Computed values

formula & system & theory & remark & result \\
\hline
La-doped Cu(111)/bcc Ta(110) coincidence interface & one solute per 0.78 nm² of interface, lattice-matched at 14:10 surface cells with a 10.2° twist, mismatch strain of 3.1% and -2.7% taken up by Ta & r2SCAN meta-GGA & not checked against measurements; an idealized interface, with no sites tried inside the Ta; the conductor would break within itself first & free-surface segregation energy from a substitutional site in bulk Cu (negative if bound) (solute on the Cu fracture surface) -3.28 eV \\
Zr at the Cu(001)/TiN(001) coincidence interface & one solute atom per 0.83 nm², with TiN strained 1.5% and 1.5% to fit a 13:9 surface-cell match at 33.7° rotation & r2SCAN meta-GGA & not checked against measurements; an idealized interface, with no sites tried inside the TiN & free-surface segregation energy from a substitutional site in bulk Cu (negative if bound) (solute on the Cu fracture surface) -0.51 eV \\
As at the coincidence interface of Cu(111) with Ru(0001) & one solute atom per 0.72 nm², matched at 13:12 surface cells, rotated by 16.1°, Ru strained by -2.7% and -2.7% & r2SCAN meta-GGA & not checked against measurements; an idealized interface, with no sites tried inside the Ru; the conductor would break within itself first & free-surface segregation energy from a substitutional site in bulk Cu (negative if bound) (solute on the Cu fracture surface) -1.30 eV \\
Ar at the Σ17 (410)[001] symmetric tilt grain boundary in fcc Cu & one solute atom per 0.79 nm² & r2SCAN meta-GGA & not checked against measurements & free-surface segregation energy from a substitutional site in bulk Cu (negative if bound) (solute at its most stable site on either fracture surface) -6.05 eV \\
Nb segregant at the N-terminated Cu(111)/WC-type TaN(0001) coincidence interface & one solute atom per 0.66 nm², with TaN strained -0.6% and -0.6% to fit a 4:3 surface-cell match at 30° rotation & r2SCAN meta-GGA & not checked against measurements; an idealized interface, with no sites tried inside the TaN; may depend strongly on the coverage; the two sides sheared, so it depends on the coverage; the fracture surfaces are metastable & free-surface segregation energy from a substitutional site in bulk Cu (negative if bound) (solute on the Cu fracture surface) -0.04 eV \\